DFT results

Formula; System; Functional; Remark; IAO partial charge on C in the ground state [e]
SiO₂-covered 4H-SiC(112̄0); "C atom (bonded to 1 F at 1.42 Å and 3 Si at 1.85 to 1.89 Å; bonded to the added F; 0.8 Å into the 4H-SiC from the interface) at a C dangling bond (backed by three Si) with added F (charge 0; 0.2 Å into the 4H-SiC from the interface) in a stack"; HSE; one small model of the interface; -0.54